Formula, Symmetry, Functional, Calculated VBM–CBM gap [eV]
LuInO3, Ibca, HSE06 with spin-orbit coupling, 3.59
Ag12Al11SbSe12S12, P1, r2SCANh, 2.30